Simulation summary

compound; system; theory; remark; result
Ga2O3 (amorphous); "Ga atom (bonded to 4 O; 3.80 Å from the defect) at interstitial H (charge +1; as a hydroxyl; nearest metals Ga at 2.3 Å, Ga at 2.3 Å, Ga at 2.8 Å, Ga at 2.8 Å and Ga at 3.2 Å)"; LAK on r²SCAN geometries; "such values missed their lab check; a learned potential made the glass"; ⁷¹Ga C_Q 19.8 MHz
amorphous In-Ga-Zn oxide (In:Ga:Zn = 3:2:1); Ga atom (bonded to 4 O at 1.81 to 1.91 Å), defect-free, quenched sample 1; r²SCAN; "such values missed their lab check; a learned potential made the glass"; "⁷¹Ga C_Q 18.0 MHz; asymmetry parameter of the nuclear quadrupole interaction 0.40"
underdense amorphous InGaZnO4 of density 5.24 g/cm³; "Ga atom (bonded to 4 O; 3.48 Å from the defect) at interstitial H (charge -1; as H on metal; nearest metals In at 1.7 Å, Ga at 3.1 Å, Ga at 3.5 Å, Zn at 3.7 Å and Ga at 3.7 Å)"; r²SCAN; "such values missed their lab check; a learned potential made the glass; usually not the lowest form at this charge"; "⁷¹Ga C_Q 15.0 MHz; asymmetry parameter of the nuclear quadrupole interaction 0.36"
a-InGaZnO (In:Ga:Zn = 4:2:3); "Ga atom (bonded to 4 O; to 5 O without the defect; 2.92 Å from the defect) at an O vacancy (charge +2; the missing O was bonded to 3 In and 1 Ga; nearest metals In at 2.0 Å, In at 2.4 Å, In at 2.7 Å, Ga at 2.9 Å and In at 3.2 Å)"; r²SCAN; "such values missed their lab check; a learned potential made the glass; the sign means little, as η is near 1"; "⁷¹Ga C_Q -14.1 MHz; asymmetry parameter of the nuclear quadrupole interaction 0.90"
amorphous Ga-Zn mixed oxide with a molar Ga-to-Zn ratio of 1:2; "Ga atom (bonded to 4 O; 3.64 Å from the defect) at interstitial H (charge +1; as a hydroxyl; nearest metals Zn at 2.5 Å, Zn at 2.5 Å, Zn at 2.5 Å, Zn at 2.9 Å and Ga at 2.9 Å)"; r²SCAN; "such values missed their lab check; a learned potential made the glass"; "⁷¹Ga C_Q 16.6 MHz; asymmetry parameter of the nuclear quadrupole interaction 0.62"
a-InGaZnO (In:Ga:Zn = 1:2:1); "Ga atom (bonded to 5 O; 3.89 Å from the defect) at an O vacancy (charge +2; the missing O was bonded to 2 In and 1 Ga; nearest metals In at 2.4 Å, Ga at 2.6 Å, Ga at 2.8 Å, In at 3.0 Å and Ga at 3.2 Å)"; r²SCAN; "such values missed their lab check; a learned potential made the glass"; "⁷¹Ga C_Q -12.7 MHz; asymmetry parameter of the nuclear quadrupole interaction 0.41"
a-InGaZnO (In:Ga:Zn = 1:1:2); "Ga atom (bonded to 4 O; 2.64 Å from the defect) at an O vacancy holding one H (charge +1; as H on metal; the missing O was bonded to 1 Ga and 2 Zn; nearest metals Zn at 1.7 Å, Zn at 1.8 Å, Ga at 2.6 Å, Zn at 3.1 Å and Ga at 3.2 Å)"; LAK on r²SCAN geometries; "such values missed their lab check; a learned potential made the glass"; ⁷¹Ga C_Q 22.2 MHz
amorphous In-Ga-Zn oxide (In:Ga:Zn = 1:1:4); "Ga atom (bonded to 4 O; 3.70 Å from the defect) at an O vacancy (charge +2; the missing O was bonded to 1 In, 1 Ga and 2 Zn; nearest metals Zn at 1.7 Å, Zn at 2.1 Å, Ga at 2.3 Å, In at 2.7 Å and Zn at 3.1 Å)"; r²SCAN; "such values missed their lab check; a learned potential made the glass"; "⁷¹Ga C_Q 16.8 MHz; asymmetry parameter of the nuclear quadrupole interaction 0.40"